Computed values

## amorphous In-Ga-Zn oxide (In:Ga:Zn = 3:2:1), In atom (with a share of the trapped electrons; neighbours O at 2.11, 2.14, 2.28 and 2.57 Å; nearest metal In at 2.87 Å; 2.08 Å from the defect) at an O vacancy (charge 0; the missing O was bonded to 2 In and 2 Ga; nearest metals In at 2.1 Å, In at 2.1 Å, Ga at 2.1 Å, Ga at 2.4 Å and In at 3.5 Å)
r2SCAN meta-GGA results
remark: not checked against measurements; a learned potential made the glass; with the core hole its sign may differ
initial-state In 1s binding-energy shift (relative to its element's mean in the defect-free film): 0.20 eV
initial-state In 1s binding-energy shift (relative to the same atom without the defect): 0.23 eV

## fluorinated wurtzite ZnO(10-10) with 11.9 F/nm², reaction Zn* + 2 F* + 2 Hacac(g) → Zn vacancy + Zn(acac)2(g) + 2 HF(g) at a top Zn atom (originally bonded to 4 F and 1 O), in-plane supercell area: 1.34 nm2
rev-vdW-DF2//r2SCAN+rVV10 results
remark: r2SCAN+rVV10 missed its lab check on which materials etch; the surface is metastable, as it has a lower form
overall reaction energy per atom removed: 1.42 eV

## amorphous phase of In-Ga-Zn-O with 1:2:1 cation stoichiometry, H atom (neighbours Ga at 1.62 Å (which has 3 O), In at 2.01 Å (4 O); nearest O at 2.51 and 2.69 Å) at an O vacancy holding one H (charge 0; as H on metal; the missing O was bonded to 1 In, 1 Ga and 1 Zn; nearest metals Ga at 1.8 Å, In at 2.1 Å, Zn at 2.5 Å, Ga at 2.9 Å and Zn at 3.1 Å)
LAK on r2SCAN geometries results
remark: not checked against measurements; a learned potential made the glass; it may ionize in a larger cell; this form is never the stable one in HSE06
isotropic ¹H hyperfine coupling: 41.7 MHz
principal ¹H hyperfine value (smallest in size): 36.4 MHz
principal ¹H hyperfine value (middle in size): 36.7 MHz
principal ¹H hyperfine value (largest in size): 52.1 MHz

## molybdenum interstitial in amorphous SiOCN with 11% hydrogen, ensemble mean over amorphous models, lowest-energy site in each
r2SCAN+rVV10 on r2SCAN geometries results
remark: not checked against measurements; the glass is a bond-switching model; inside a band
transition level above valence band (+3/+2): -0.25 eV

## attack of OH⁻ in water that cleaves the Si–N bond at the SiH-NH corner of a Si4(NH)6 cage (a model of silicon nitride with the other corners H-capped), 1 M etchant, 3 more waters treated explicitly, associative channel
LC-ωPBE-D3(BJ)/SMD//B3LYP-D4 results
remark: this method missed its lab check; the change with temperature is unreliable; ωB97M-V's Si-N barriers are far below those from measured etch rates
log10 of the Eyring rate per bond in s⁻¹ (80 °C, 1 mol/L of etchant): 3.9

## low-cristobalite SiO2(101) carrying 4.9 single silanol (≡Si–OH) sites per nm², etch step (*O)2SiF2 + NH3(g) → (*O)SiF2(NH2) + *OH (NH3 breaking the Si-O back bond; once the site has reacted with 1 HF), lateral cell size: 1.63 nm²
transition-state theory on rev-vdW-DF2//r2SCAN+rVV10 results
remark: r2SCAN+rVV10 missed its lab check on barriers
log10 of the rate of crossing the barrier in s⁻¹ (from the gas at 1 Torr, per free site, 250 °C): -4.5
log10 of the rate of crossing the barrier in s⁻¹ (from the gas at 1 Torr, per free site, 600 °C): -1.8
log10 of the rate constant of crossing the barrier in s⁻¹ (from the adsorbed state, 25 °C): -9.2
log10 of the rate constant of crossing the barrier in s⁻¹ (from the adsorbed state, 250 °C): -0.2
log10 of the rate constant of crossing the barrier in s⁻¹ (from the adsorbed state, 600 °C): 4.6

## Al self-diffusion along the Σ7 (321)[-111] symmetric tilt grain boundary in fcc Al
r2SCAN meta-GGA results
remark: this method missed its lab check
activation energy including any defect formation (along [-111]): 0.75 eV
activation energy including any defect formation (along [1-45]): 0.75 eV
activation energy in the easiest direction minus the bulk's: -0.76 eV

## the gas-phase dissociation AlMe(nPr) → Al(nPr) + CH3
PBE0-D3(BJ)//ωB97X-D3(BJ) results
remark: not checked against measurements
bond dissociation energy at 0 K: 2.01 eV

## amorphous phase of In-Ga-Zn-O with 2:1:3 cation stoichiometry, O atom (bonded to 1 In, 1 Ga and 2 Zn at 1.90 to 2.61 Å), defect-free quenched configuration #1
HSE06 on r2SCAN geometries results
remark: such values missed their lab check; a learned potential made the glass
quadrupole coupling C_Q of ¹⁷O: -1.81 MHz

## the aqueous oxidation of the Si-Si bond of SiH2(OH)-SiH2F (a cluster model of silicon) by H2O2, 3 further explicit waters, etchant at 1 mol/L, multistep oxidation
DLPNO-CCSD(T)/CBS//B3LYP-D4 plus ωB97M-V/SMD solvation results
remark: this method missed its lab check
Gibbs energy of the reactant complex relative to the separated reactants (25 °C): 22.5 kJ/mol
Gibbs energy of the intermediate relative to the separated reactants (with the bond whole, 25 °C): 45.5 kJ/mol
Gibbs energy of the second transition state relative to the separated reactants (Si-O forms, Si-Si breaks, O-O breaks and 2 H transfers, 25 °C): 72.0 kJ/mol
Gibbs energy of the product complex relative to the separated reactants (25 °C): -561.2 kJ/mol

## gaseous GaMe2(NMe2), name: (dimethylamido)dimethylgallium
ωB97M-V without VV10//ωB97X-D3(BJ) results
dipole moment: 0.19 D

## bare TiN(100) surface, reaction [C2H6N]* + RuCp2 → C5H5* + [C2H6N]Ru(C5H5) (RuCp2 = bis(cyclopentadienyl)ruthenium) at a full inhibitor layer of bis(dimethylamino)dimethylsilane (bound by SiMe2(NMe2)2 → SiC4H12N* + C2H6N*; 1.1 per nm²), less one molecule per cell,, A = 1.78 nm², P = 10 Pa
transition-state theory on rev-vdW-DF2//r2SCAN+rVV10 results
remark: not checked against measurements; from a constrained structure, not a true saddle; with estimated vibrations
log10 of the rate constant of the reaction from the adsorbed state in s⁻¹ (250 °C): -27.0